DFT results

Formula  Space group  Method  Remark  Mixing enthalpy with respect to Pnma LaLuS3 and Pnma ScLuS3 [meV per atom]
LaScLu2S6  Pmn2_1  DFT-HSE06  doubtful: it includes the strain energy of another functional's geometry  5.459